{"formula": "trigonal Te(0001) surface", "sg": "P3121", "case": "6.0-Å-thick slab", "xc": "PBEsol", "mean NN distance [Å]": 3.031, "slab thickness d between the centres of the outermost atoms [Å]": 3.456, "separation of the closest pair of atoms [Å]": 3.031}
{"formula": "delafossite YCuO2(11-20) surface", "sg": "R-3m", "case": "3.5-Å-thick slab", "xc": "PBEsol", "mean NN distance [Å]": 1.869, "slab thickness d between the centres of the outermost atoms [Å]": 1.870, "separation of the closest pair of atoms [Å]": 1.789}
{"formula": "trirutile CoSb2O6(100) surface", "case": "4.7-Å-thick slab", "xc": "PBEsol", "mean NN distance [Å]": 1.940, "slab thickness d between the centres of the outermost atoms [Å]": 4.338, "separation of the closest pair of atoms [Å]": 1.912}
{"formula": "AlN", "case": "thin (001)-oriented layer, approx. thickness 10 Å, In instead of the outermost Al", "xc": "PBEsol", "mean NN distance [Å]": 2.028, "vertical height h between the lowest and highest atoms [Å]": 8.827, "d_NN between a substituted site and the rest of the film [Å]": 2.035}
{"formula": "CsAlBr4(001) surface", "sg": "Pnma", "case": "10.3-Å-thick slab", "xc": "PBE", "mean NN distance [Å]": 2.582, "slab thickness d between the centres of the outermost atoms [Å]": 9.160, "separation of the closest pair of atoms [Å]": 2.302}
{"formula": "InGaZnO4", "sg": "R3m", "case": "(11-20) surface, 4.9 Å film", "xc": "LDA", "mean NN distance [Å]": 1.916, "slab thickness d between the centres of the outermost atoms [Å]": 3.493, "separation of the closest pair of atoms [Å]": 1.826}
{"formula": "MoB4(110) surface", "sg": "Immm", "case": "15.2-Å-thick slab", "xc": "PBEsol", "mean NN distance [Å]": 1.839, "slab thickness d between the centres of the outermost atoms [Å]": 13.23, "separation of the closest pair of atoms [Å]": 1.675}
{"formula": "HfO2(001) surface", "sg": "Pbca", "case": "15.1-Å-thick slab", "xc": "PBEsol", "mean NN distance [Å]": 2.058, "slab thickness d between the centres of the outermost atoms [Å]": 14.37, "separation of the closest pair of atoms [Å]": 1.954}
{"formula": "MoSiC2(11-20) surface", "sg": "R3m", "case": "7.8-Å-thick slab", "xc": "PBE", "mean NN distance [Å]": 1.895, "slab thickness d between the centres of the outermost atoms [Å]": 6.488, "separation of the closest pair of atoms [Å]": 1.813}
{"formula": "HfSnO4(100) surface", "sg": "Cmmm", "case": "10.2-Å-thick slab", "xc": "PBEsol", "mean NN distance [Å]": 2.020, "slab thickness d between the centres of the outermost atoms [Å]": 9.347, "separation of the closest pair of atoms [Å]": 1.969}
{"formula": "HfSn3Se8", "sg": "P2/m", "case": "two-dimensional structure, 2 layers thick", "xc": "PBE+D3(BJ)", "mean NN distance [Å]": 2.706, "vertical height h between the lowest and highest atoms [Å]": 9.316, "mean interlayer distance [Å]": 6.072}
{"formula": "W3Mo(010) surface", "sg": "P21/m", "case": "8.9-Å-thick slab", "xc": "PBEsol", "mean NN distance [Å]": 2.664, "slab thickness d between the centres of the outermost atoms [Å]": 6.552, "separation of the closest pair of atoms [Å]": 2.660}
{"formula": "Si3C2Ge", "sg": "Imm2", "case": "(100) surface, 9.6 Å film", "xc": "PBEsol", "mean NN distance [Å]": 1.947, "slab thickness d between the centres of the outermost atoms [Å]": 9.426, "separation of the closest pair of atoms [Å]": 1.795}
{"formula": "CoCuGaAs", "sg": "Pmn21", "case": "(010) surface, 11.5 Å film", "xc": "PBE", "mean NN distance [Å]": 2.396, "slab thickness d between the centres of the outermost atoms [Å]": 11.01, "separation of the closest pair of atoms [Å]": 2.273}
{"formula": "fcc Co(001) surface", "case": "12.3-Å-thick slab", "xc": "PBE", "mean NN distance [Å]": 2.461, "slab thickness d between the centres of the outermost atoms [Å]": 10.46, "separation of the closest pair of atoms [Å]": 2.441}
{"formula": "β-Ge3N4", "sg": "P63/m", "case": "(0001) surface, 4.6 Å film", "xc": "PBEsol", "mean NN distance [Å]": 1.789, "slab thickness d between the centres of the outermost atoms [Å]": 3.846, "separation of the closest pair of atoms [Å]": 1.731}
{"formula": "ferroelectric LiNbO3", "sg": "R3c", "case": "(11-20) surface, 10.4 Å film", "xc": "PBE", "mean NN distance [Å]": 1.883, "slab thickness d between the centres of the outermost atoms [Å]": 9.789, "separation of the closest pair of atoms [Å]": 1.776}
{"formula": "InGa4As3Sb2(010) surface", "sg": "Imm2", "case": "6.4-Å-thick slab", "xc": "PBE", "mean NN distance [Å]": 2.571, "slab thickness d between the centres of the outermost atoms [Å]": 5.018, "separation of the closest pair of atoms [Å]": 2.487}
{"formula": "LaAu2", "case": "thin (110)-oriented layer, approx. thickness 8 Å, Pd instead of the outermost Au", "xc": "PBEsol", "mean NN distance [Å]": 2.752, "vertical height h between the lowest and highest atoms [Å]": 6.429, "d_NN between a substituted site and the rest of the film [Å]": 2.608}
{"formula": "AuAgIn", "sg": "F-43m", "case": "(110) surface, 9.0 Å film", "xc": "PBEsol", "mean NN distance [Å]": 2.738, "slab thickness d between the centres of the outermost atoms [Å]": 6.918, "separation of the closest pair of atoms [Å]": 2.718}
{"formula": "CsCl-type LaHg(110) surface", "sg": "Pm-3m", "case": "5.5-Å-thick slab", "xc": "PBE", "mean NN distance [Å]": 3.243, "slab thickness d between the centres of the outermost atoms [Å]": 2.861, "separation of the closest pair of atoms [Å]": 3.243}
{"formula": "SnGeO4(001) surface", "sg": "P21/c", "case": "5.1-Å-thick slab", "xc": "PBEsol", "mean NN distance [Å]": 1.864, "slab thickness d between the centres of the outermost atoms [Å]": 4.213, "separation of the closest pair of atoms [Å]": 1.781}
{"formula": "MgZn3O4", "sg": "R3m", "case": "(11-20) surface, 4.8 Å film", "xc": "PBEsol", "mean NN distance [Å]": 1.883, "slab thickness d between the centres of the outermost atoms [Å]": 3.254, "separation of the closest pair of atoms [Å]": 1.836}
{"formula": "TiAg3(111) surface", "sg": "Pm-3m", "case": "7.1-Å-thick slab", "xc": "PBEsol", "mean NN distance [Å]": 2.846, "slab thickness d between the centres of the outermost atoms [Å]": 4.665, "separation of the closest pair of atoms [Å]": 2.840}
{"formula": "MgO", "sg": "P42/mnm", "case": "(100) surface, 13.9 Å film", "xc": "PBE", "mean NN distance [Å]": 1.934, "slab thickness d between the centres of the outermost atoms [Å]": 11.46, "separation of the closest pair of atoms [Å]": 1.871}
{"formula": "Ta2PdSe6", "sg": "C2/m", "case": "two-dimensional structure, 2 layers thick", "xc": "PBE+D3(BJ)", "mean NN distance [Å]": 2.534, "vertical height h between the lowest and highest atoms [Å]": 9.996, "mean interlayer distance [Å]": 6.086}
{"formula": "hcp Re", "sg": "P63/mmc", "case": "(10-10) surface, 11.9 Å film", "xc": "PBEsol", "mean NN distance [Å]": 2.685, "slab thickness d between the centres of the outermost atoms [Å]": 10.06, "separation of the closest pair of atoms [Å]": 2.642}
{"formula": "4H-SnS2", "sg": "P63mc", "case": "two-dimensional structure, 3 layers thick", "xc": "PBE+D3(BJ)", "mean NN distance [Å]": 2.582, "vertical height h between the lowest and highest atoms [Å]": 14.66, "mean interlayer distance [Å]": 5.846}
{"formula": "Ni3Sn2", "sg": "Pnma", "case": "(100) surface, 14.1 Å film", "xc": "PBEsol", "mean NN distance [Å]": 2.508, "slab thickness d between the centres of the outermost atoms [Å]": 13.26, "separation of the closest pair of atoms [Å]": 2.394}
{"formula": "InGaSe2", "sg": "P3m1", "case": "two-dimensional structure, layer number N = 1", "xc": "PBE+D3(BJ)", "mean NN distance [Å]": 2.573, "vertical height h between the lowest and highest atoms [Å]": 5.133, "a-axis lattice constant [Å]": 3.891}
{"formula": "WMo2Si6(001) surface", "sg": "C222", "case": "6.6-Å-thick slab", "xc": "r²SCAN", "mean NN distance [Å]": 2.518, "slab thickness d between the centres of the outermost atoms [Å]": 4.454, "separation of the closest pair of atoms [Å]": 2.442}
{"formula": "α-BeO(10-10) surface", "case": "9.3-Å-thick slab", "xc": "PBEsol", "mean NN distance [Å]": 1.586, "slab thickness d between the centres of the outermost atoms [Å]": 7.703, "separation of the closest pair of atoms [Å]": 1.501}